First-principles data

We ran GGA-PBEsol on a wolframite-type scandium tantalate(001) slab (7.7-Å-thick slab) and found that its E_vac − E_VBM is 6.28 eV.
When a nanosheet of indium(III) telluride (R-3m) (2-layer slab) is calculated with vdW-DF-cx, the electronic density of states near the Fermi level (within about 0.2 eV) is 0.344 states/eV per atom.
We ran GGA-PBEsol on a PbSnSSe(11-20) slab (R3m) (6.3-Å-thick slab) and found that its surface energy is 0.46 J/m².
When the (010) surface of W3GeSi5 (Cm) (6.8 Å film) is calculated with GGA-PBE (remark: doubtful: it includes the strain energy of another functional's geometry), the surface energy is 2.21 J/m².
We ran LDA on a Fe-on-Pt substitution (FePt) (next to 3 Se and 3 Te) in ordered PtSe1.5Te0.5 (P3m1) (12.5% Fe doping) and found that its electronic density of states near the Fermi level (within about 0.4 eV) is 0.611 states/eV per atom, its spin polarization around the Fermi energy is -3.32 %, its total magnetization of the cell is 0.502 Bohr magnetons and its largest on-site spin moment is 0.769 Bohr magnetons.
We ran GGA-PBEsol on a B2 PdCu(110) slab (Pm-3m) (6.3-Å-thick slab) (remark: doubtful) and found that its electronic density of states near the Fermi level (within about 0.2 eV) is 0.857 states/eV per atom.
When a Sn-on-Sb substitution (SnSb) in PbSb2O3S3 (Cm) (1/6 substitution) is calculated with LDA, the total magnetization of the cell is 0.999 Bohr magnetons and the largest on-site spin moment is 0.235 Bohr magnetons.
When GST124 (R3m) is calculated with HSEsol (remark: doubtful: the step to a band edge, which was taken from another method's bands, may not hold here), the theoretical E_g (direct) is 0.428 eV.
When a FePtNi(11-20) slab (P3m1) (5.3-Å-thick slab) is calculated with GGA-PBEsol, the surface energy is 2.34 J/m².
When Al substituting for Fe (3-fold site) in ScBiFe2O6 (R3) (1 in 8) is calculated with GGA-PBEsol (remark: doubtful: it includes the strain energy of another functional's geometry), the ΔE_sub is -3.90 eV.
We ran LDA on NiSnO2Cl2 (Pmm2) and found that its largest on-site spin moment is 1.469 Bohr magnetons.
We ran GGA-PBEsol on a neutral Ti vacancy in Ti2SiGe (C2/m) (28-atom cell, from the pure elements) (remark: doubtful: the cell's symmetry or starting geometry may have kept it from a lower structure) and found that its E_f is 1.88 eV.
When an IrCoNiSi6(11-20) slab (P3m1) (5.8-Å-thick slab) is calculated with LDA, the work function is 4.93 eV.
When a CaMgF4(010) slab (Cmmm) (14.3-Å-thick slab) is calculated with GGA-PBE, the surface energy is 0.47 J/m².
We ran r²SCAN on a HfWO4(100) slab (Pmn21) (9.1-Å-thick slab) and found that its EA is 2.75 eV.
When a δ′-niobium nitride(10-10) slab (7.7-Å-thick slab) is calculated with GGA-PBE, the work function is 3.58 eV. In the lab, NbN (phase not stated) shows a work function of 3.92 eV.
We ran GGA-PBEsol on a neutral Si vacancy (VSi) (site 4 of 10) in Ge2Si5 (R3m) (42-atom simulation cell, Ge-rich chemical potentials) (remark: doubtful) and found that its E_f is 3.22 eV.
We ran LDA on a MnCoSi(010) slab (Pnma) (5.3-Å-thick slab) and found that its net magnetic moment μ is 1.18 μB/atom.
We ran r²SCAN on the (10-10) surface of MgZnO2 (R-3m) (3.5 Å film) and found that its E_vac − E_VBM is 5.60 eV.
When ordered In0.5Al0.25Ga0.25As0.75Sb0.25 (Pmm2) is calculated with r²SCAN, the average volume per atom is 27.0 Å3/atom.
We ran r²SCAN on a CaCuP(11-20) slab (P63/mmc) (8.0-Å-thick slab) and found that its average nearest-neighbor distance is 2.446 Å, its vertical distance between the film's topmost and bottommost nuclei is 5.983 Å and its minimum distance between any two atoms is 2.211 Å.
We ran GGA-PBEsol on an Al-on-Si substitution (AlSi) in β-silicon carbide (1/27 substitution) (remark: doubtful: the moment doesn't fit the electron count, so bands are partly filled on this k-mesh) and found that its total magnetization of the cell is 0.764 Bohr magnetons and its largest on-site spin moment is 0.042 Bohr magnetons.
We ran LDA on a NiAg(10-10) slab (R-3m) (5.4-Å-thick slab) (remark: doubtful: it includes the strain energy of another functional's geometry) and found that its surface energy is 1.89 J/m².
When a thallium chloride(001) slab (Fm-3m) (6.5-Å-thick slab) is calculated with GGA-PBE, the EA is 2.22 eV.